Computed values

We ran ωB97M-V//ωB97X-D3(BJ) on the ionizing electron–TaF3(NH2) collision in the gas phase that yields the TaF3 cation, a neutral NH2 fragment and 2 free electrons (remark: not checked against measurements) and found that its thermochemical threshold at 0 K is 11.95 eV.
When the ionizing electron–V(SH)2 collision in the gas phase that yields the V(SH) cation, a neutral SH fragment and 2 free electrons is calculated with PBE0-D3(BJ)//ωB97X-D3(BJ) (remark: not checked against measurements), the thermochemical threshold at 0 K is 10.41 eV.
When the gas-phase dissociative electron attachment e⁻ + SiCl(NMe2)2 → SiCl(NMe2)⁻ + NMe2 is calculated with r²SCAN-D4//ωB97X-D3(BJ) (remark: not checked against measurements), the thermochemical threshold at 0 K is 1.60 eV.
We ran PBE0-D3(BJ)//ωB97X-D3(BJ) on the gas-phase ion-pair formation e⁻ + MnMe(CO)4 → Mn(CO)4⁺ + CH3⁻ + e⁻ (remark: not checked against measurements; a ground state's spin is unsure) and found that its thermochemical threshold at 0 K is 9.19 eV.
When the gas-phase ion-pair formation e⁻ + Ti(SiMe3)Cl3 → Ti(SiMe3)Cl2⁺ (rearranged) + Cl⁻ + e⁻ is calculated with ωB97M-V//ωB97X-D3(BJ) (remark: not checked against measurements; a ground state's spin is unsure), the thermochemical threshold at 0 K is 7.35 eV.
We ran B2GP-PLYP-D3(BJ)//ωB97X-D3(BJ) on the gas-phase dissociative ionization e⁻ + MePO3H2 → PO(OH)2⁺ + CH3 + 2 e⁻ (parent molecule: methylphosphonic acid) (remark: not checked against measurements) and found that its thermochemical threshold at 0 K is 11.94 eV.
When Br-atom loss on electron ionization of gaseous GaBr2 (products: GaBr⁺ + Br + 2 e⁻) is calculated with PBE0-D3(BJ)//ωB97X-D3(BJ) (remark: not checked against measurements), the thermochemical threshold at 0 K is 11.18 eV.
We ran CCSD(T)//ωB97X-D3(BJ) on the gas-phase dissociative electron attachment e⁻ + BH(OEt) → BH⁻ + OEt (remark: not checked against measurements; a structure keeps a stray imaginary mode) and found that its thermochemical threshold at 0 K is 4.89 eV.
When H atom elimination from CHF2CHF2 upon gas-phase electron capture to leave the CHF2CF2⁻ anion (parent molecule: 1,1,2,2-tetrafluoroethane) is calculated with PBE0-D3(BJ)//ωB97X-D3(BJ) (remark: not checked against measurements), the thermochemical threshold at 0 K is 2.82 eV.
When the dissociative (e,2e) reaction of gas-phase GeHCl2 leading to neutral GeCl2 and the H⁺ ion is calculated with PBE0-D3(BJ)//ωB97X-D3(BJ) (remark: not checked against measurements), the thermochemical threshold at 0 K is 14.93 eV.
When ion-pair dissociation of gaseous Se(NH2) into Se⁺ and NH2⁻ by electron impact is calculated with ωB97M-V//ωB97X-D3(BJ) (remark: not checked against measurements), the thermochemical threshold at 0 K is 11.79 eV.
When the gas-phase ion-pair formation e⁻ + Ga(SiMe3)Cl2 → Ga(SiMe3)Cl⁺ (rearranged) + Cl⁻ + e⁻ is calculated with ωB97M-V//ωB97X-D3(BJ) (remark: not checked against measurements), the thermochemical threshold at 0 K is 6.01 eV.
We ran CCSD(T)//ωB97X-D3(BJ) on the gas-phase dissociative ionization e⁻ + GaH(NEtMe) → GaH⁺ + NEtMe + 2 e⁻ (remark: not checked against measurements) and found that its thermochemical threshold at 0 K is 10.16 eV.
When F atom elimination from SFBr upon gas-phase electron capture to leave the SBr⁻ anion is calculated with r²SCAN-D4//ωB97X-D3(BJ) (remark: not checked against measurements), the thermochemical threshold at 0 K is 1.04 eV.
When the gas-phase dissociative electron attachment e⁻ + SnCl3(OEt) → SnCl2(OEt)⁻ + Cl is calculated with B2GP-PLYP-D3(BJ)//ωB97X-D3(BJ) (remark: not checked against measurements), the thermochemical threshold at 0 K is -0.30 eV.
We ran ωB97M-V//ωB97X-D3(BJ) on the gas-phase ion-pair formation e⁻ + RhI3 → RhI2⁺ (rearranged) + I⁻ + e⁻ (remark: not checked against measurements; unsure, as CCSD(T) disagrees; a ground state's spin is unsure) and found that its thermochemical threshold at 0 K is 7.07 eV.
When the gas-phase ion-pair formation e⁻ + CuClBr → CuBr⁺ + Cl⁻ + e⁻ is calculated with B2GP-PLYP-D3(BJ)//ωB97X-D3(BJ) (remark: not checked against measurements), the thermochemical threshold at 0 K is 7.83 eV.
We ran B2GP-PLYP-D3(BJ)//ωB97X-D3(BJ) on Cl-atom loss on electron ionization of gaseous HfCl3(O2CH) (products: HfCl2(O2CH)⁺ + Cl + 2 e⁻) (remark: not checked against measurements) and found that its thermochemical threshold at 0 K is 11.86 eV.
We ran r²SCAN-D4//ωB97X-D3(BJ) on the gas-phase dissociative ionization e⁻ + C2F5CH=CH2 → CH2CHCF2⁺ + CF3 + 2 e⁻ (parent molecule: 3,3,4,4,4-pentafluoro-1-butene) and found that its thermochemical threshold at 0 K is 10.93 eV.
We ran r²SCAN-D4//ωB97X-D3(BJ) on the gas-phase dissociative electron attachment e⁻ + RuCp → Ru⁻ + Cp (remark: not checked against measurements; an atom's spin-orbit lowering may be too small) and found that its thermochemical threshold at 0 K is 2.28 eV.
When the dissociative (e,2e) reaction of gas-phase GeHCl leading to neutral GeH and the Cl⁺ ion is calculated with PBE0-D3(BJ)//ωB97X-D3(BJ) (remark: not checked against measurements), the thermochemical threshold at 0 K is 17.01 eV.
When the gas-phase dissociative ionization e⁻ + GeH2Ph → GeHPh + H⁺ + 2 e⁻ is calculated with B2GP-PLYP-D3(BJ)//ωB97X-D3(BJ) (remark: not checked against measurements), the thermochemical threshold at 0 K is 15.78 eV.
When the gas-phase dissociative ionization e⁻ + GaF3(thf) → GaF3 + THF⁺ + 2 e⁻ (thf: tetrahydrofuran) is calculated with ωB97M-V//ωB97X-D3(BJ) (remark: not checked against measurements), the thermochemical threshold at 0 K is 10.65 eV.
When the gas-phase dissociative electron attachment e⁻ + Rh(MeCp)(C4H6) → Rh(C4H6)⁻ + MeCp (ligand: butadiene) is calculated with r²SCAN-D4//ωB97X-D3(BJ) (remark: not checked against measurements; a ground state's spin is unsure), the thermochemical threshold at 0 K is 3.83 eV.
When the gas-phase dissociative ionization e⁻ + CuCp2 → CuCp + Cp⁺ + 2 e⁻ is calculated with PBE0-D3(BJ)//ωB97X-D3(BJ) (remark: not checked against measurements), the thermochemical threshold at 0 K is 10.33 eV.
When the gas-phase dissociative ionization e⁻ + RuCp(SiH3)(CO) → RuCp(CO) + SiH3⁺ + 2 e⁻ is calculated with B2GP-PLYP-D3(BJ)//ωB97X-D3(BJ) (remark: not checked against measurements), the thermochemical threshold at 0 K is 11.85 eV.
We ran B2GP-PLYP-D3(BJ)//ωB97X-D3(BJ) on the gas-phase ion-pair formation e⁻ + Hf(CH2Ph)Cl3 → Hf(CH2Ph)Cl2⁺ (rearranged) + Cl⁻ + e⁻ (remark: not checked against measurements) and found that its thermochemical threshold at 0 K is 7.19 eV.
We ran ωB97M-V//ωB97X-D3(BJ) on the gas-phase dissociative ionization e⁻ + SeH(SH) → Se(SH)⁺ + H + 2 e⁻ (remark: not checked against measurements; a ground state's spin is unsure) and found that its thermochemical threshold at 0 K is 11.92 eV.
When the gas-phase ion-pair formation e⁻ + GeMe3(NSi2H6) → GeMe3⁺ + NSi2H6⁻ + e⁻ is calculated with PBE0-D3(BJ)//ωB97X-D3(BJ) (remark: not checked against measurements), the thermochemical threshold at 0 K is 7.45 eV.
We ran CCSD(T)//ωB97X-D3(BJ) on F-atom loss on electron ionization of gaseous CHF3 (products: CHF2⁺ + F + 2 e⁻) and found that its thermochemical threshold at 0 K is 14.10 eV.
When the gas-phase dissociative electron attachment e⁻ + AsCl2(NEtMe) → AsCl2⁻ + NEtMe is calculated with r²SCAN-D4//ωB97X-D3(BJ) (remark: not checked against measurements; a ground state's spin is unsure), the thermochemical threshold at 0 K is 0.71 eV.
We ran r²SCAN-D4//ωB97X-D3(BJ) on the dissociative (e,2e) ionization of gas-phase Os(OH)2 to OH⁺ and neutral Os(OH) (remark: not checked against measurements; a ground state's spin is unsure) and found that its thermochemical threshold at 0 K is 17.35 eV.